Computed values

According to DFT-r2SCAN, Au1 Ba2 Pd1 Sr6 (Fm-3m) (remark: metallic, and in good metals electrons carry most of the heat) has a bulk over shear modulus of 1.74, a longitudinal sound speed of 2.94 km/s, a transverse sound speed of 1.68 km/s, a mean sound speed of 1.87 km/s, a Debye temperature of 153 K and a minimum lattice thermal conductivity of 0.27 W/(m K).